Computed values

Hf0.5Zr0.5O2:Sr (Pca2₁, 3.12% cation-site substitution, 1.56% of O sites vacant for charge balance) (on a (111) polar-phase template at -2% epitaxial strain, in its own energetically favored orientation, one Zr16Hf15SrO63 quasirandom configuration) was studied in LDA (remark: not checked against measurements), where its relative energy (polar Pca2_1 film = 0) equals 0.0 meV per formula unit.